Computed values

crystal, symmetry, case, theory, remark, result
"dried amorphous SiO2 substrate with exposed, strained silicon sites and 1.4 × 10¹⁴ free OH groups per cm²", -, "C atom (in C3H8N; bonded to 3 H and C) of reacted Zr(NEtMe)4 (split into C9H24N3Zr (on O and Si) and C3H8N (on Si)), coverage 0.69 per nm²", HSE06 ΔSCF on r2SCAN+rVV10 geometries, "its lab check passed, but had no case like this; one small patch, and a learned potential made the glass; the surface is metastable, as it has a lower form; other products may be lower", C 1s XPS binding energy referred to the vacuum level of the surface before adsorption and calibrated to a single measured peak 289.80 eV
OH-terminated amorphous HfO2 (6.7 OH nm⁻²), -, "1,2-ethanedithiol adsorbed, 1.19 nm² cell, gas at 10 Pa", transition-state theory on HSE06-D3(BJ)//r2SCAN+rVV10, not checked against measurements; one patch of a glass that a learned potential made, "log₁₀ of the equilibrium fractional surface coverage of the undissociated molecule at 250 °C, reactions excluded -0.8"
Sc-doped monoclinic Hf0.5Zr0.5O2 (P21/c) with Sc on 6.25% of cation sites and charge-compensating vacancies on 1.56% of O sites, -, "clamped to the polar phase's (001) plane at -3% biaxial strain, in its own lowest orientation, one quasi-random Hf15Zr15Sc2O63 cell", HSE06 on r2SCAN+rVV10 geometries, not checked against measurements, computed band gap (counting any defect levels) 5.19 eV
hydrogen interstitial defect in amorphous In-Ga-Zn oxide of metal composition In:Ga:Zn = 2:1:2, -, "Fermi level at the conduction band minimum, against ½H2", r2SCAN, a learned potential made the glass; not checked against measurements, "standard deviation among samples of the formation energy at the energetically most favorable site, charge +1 0.14 eV; between-sample standard deviation of the formation energy at the energetically most favorable site for charge -1, with the -1 state restricted to the hydride 0.14 eV"
unpassivated Si(111)-2×2 surface with silicon adatoms, -, "reaction SiH3CH3(g) → SiH2CH3* + H* (dissociative adsorption; SiH2CH3 goes to the Si rest atom and H to the Si adatom) at an adatom and the nearest rest atom (bare Si and bare Si), 1.54 nm² cell", HSE06-D3(BJ)//r2SCAN+rVV10, not checked against measurements, "binding energy before reaction (negative if bound) -0.45 eV; overall reaction energy, from the separated reactants to the product -2.22 eV"
wurtzite ZnO, P63mc, "K at the Zn position, net spin 1 μB at charge 0 and 0 μB at charge -1", HSE06, from an extrapolated curve; such values missed their lab check, "structural relaxation energy of the q = 0 state from the atomic positions of the q = -1 state 0.61 eV; S (q = 0, from the q = -1 geometry) 23"
sinoite (disilicon dinitride oxide), -, Mo_Si defect, HSE06, -, highest stable charge state 2 e; q_min (lowest stable charge state) -3 e
reaction PbF4(g) → PbF3(g) + F(g), -, -, ωB97M-V//ωB97X-D3(BJ), not checked against measurements, dissociation energy at 0 K 3.05 eV